Simulation summary

| compound | symmetry | case | theory | result |
|---|---|---|---|---|
| monoclinic Y10PN | P2/m | +3% equibiaxial strain in (001), other strain components zero | PET-OMat-S (machine-learned potential) | strain energy per atom 17.90 meV/atom; direction-averaged in-plane stress σip (positive for tension) 3.160 GPa |
| hexagonal YHBr2 | P6_3/mmc | +2.4% equibiaxial strain in (0001), other strain components zero | PET-MAD-S 1.6+D3(BJ) (machine-learned potential) | strain energy per atom 9.949 meV/atom; direction-averaged in-plane stress σip (positive for tension) 2.870 GPa |
| ScGa2AlN4 | P3m1 | -4.5% biaxial strain in the (0001) plane, other dimensions held | OFR2 | strain energy per atom 72.73 meV/atom; direction-averaged in-plane stress σip (positive for tension) -23.27 GPa |
| monoclinic GaInCdSe2Te2 | C2 | +1.2% [001] uniaxial strain | MACE-MPA-0 (machine-learned potential) | strain energy per atom 0.342 meV/atom; σ_uniaxial (tensile > 0) 0.283 GPa |